Calculated properties

At the r²SCAN+rVV10 on rev-vdW-DF2 geometries level, an ordered monolayer of the alcohol C12H26O (R-OH → RO* + H*, R = dodecyl, H* on a surface anion) on clean alpha-Al2O3 (0001) (3.41 molecules/nm², 2 per cell) (remark: this kind of calculation missed its lab check; such changes were mostly too negative) shows a change in work function after coating, taken as the vacuum-level step with band bending neglected of 1.12 eV.